Computed values

2H-zinc sulfide by DFT-r2SCAN => density 4.13 g/cm³, energy above competing phases -597 meV/atom, cohesive energy 3.19 eV/atom; vs lab value: density = 4.09 g/cm³ (wurtzite 2H, X-ray density); ZnS (phase not stated): cohesive energy = 3.18 eV per atom (bulk 3D crystal)
rhombohedral Mg₂Pt₂BiSb [No. 160] by DFT-r2SCAN => density 9.82 g/cm³, energy above competing phases 8 meV/atom, cohesive energy 3.96 eV/atom, states at Fermi level 0.41 per eV per atom
tetragonal Hf₂GaSb₃ [No. 115] by DFT-PBE => density 9.75 g/cm³, energy above competing phases -26 meV/atom, cohesive energy 4.36 eV/atom, states at Fermi level 0.38 per eV per atom
CaLaSi [P63/mmc] by DFT-r2SCAN => density 4.22 g/cm³, cohesive energy 4.02 eV/atom, states at Fermi level 0.616 per eV per atom
rhombohedral BeZr₆I₁₂ [No. 148] by r2SCAN+rVV10 => density 5.54 g/cm³, energy above competing phases -46 meV/atom, cohesive energy 4.06 eV/atom
rhombohedral Sr₂BiGaO₆ [No. 148] by DFT-r2SCAN => density 7.01 g/cm³, energy above competing phases 20 meV/atom, cohesive energy 4.76 eV/atom
tetragonal CsOs₂B₂ [No. 139] by r2SCAN+rVV10 => density 8.64 g/cm³, energy above competing phases 282 meV/atom, cohesive energy 6.04 eV/atom, states at Fermi level 0.46 per eV per atom
monoclinic Zr₄Te₃ [No. 12] by DFT-r2SCAN => density 6.60 g/cm³, energy above competing phases 26 meV/atom, cohesive energy 5.13 eV/atom, states at Fermi level 0.67 per eV per atom
tetragonal Pd₂B [No. 140] by DFT-PBE => density 10.34 g/cm³, energy above competing phases 189 meV/atom, cohesive energy 4.64 eV/atom, states at Fermi level 0.40 per eV per atom; vs lab value: Pd2B (anti-CaCl2 type, Pnnm): density = 9.93 g/cm³ (calculated from lattice constants, X-ray)
Hg5In5As6Se4 [C2] by DFT-PBE => density 6.47 g/cm³, energy above competing phases 55 meV/atom, cohesive energy 2.22 eV/atom, states at Fermi level 0.25 per eV per atom
Li3SbSe4 [P-43m] by r2SCAN+rVV10 => density 3.12 g/cm³, energy above competing phases 97 meV/atom, cohesive energy 3.10 eV/atom
orthorhombic BaCaSi [No. 62] by r2SCAN+rVV10 => density 3.49 g/cm³, energy above competing phases -38 meV/atom, cohesive energy 3.64 eV/atom